gallium aluminum antimonide GaAl2Sb3 (Imm2, #44), (0 1 0) facet, 13.2 Å thick film by HSE06@PBE → EA 3.91 eV
sodium lithium oxide Na3LiO2 (Pn-3m, #224) by PBE0@PBE → calculated Eg 4.66 eV
tantalum vanadium tungsten oxide TaVW2O11 (R3m, #160) by PET-MAD-S 1.6+D3(BJ) (machine-learned potential) → atomic volume 14.5 Å^3/atom
Ga3AlN4 (Pm), neutral Al-on-Ga antisite (site 1 of 3), 32-atom cell by HSE06@PBE → calculated largest energy gap near the Fermi level 3.825 eV, calculated E_LUMO − E_HOMO 3.825 eV [lab value: Al0.25Ga0.75N (alloy, amorphous): optical gap = 4.1 eV (film, from transmission cutoff near 300 nm, UV-visible transmission)]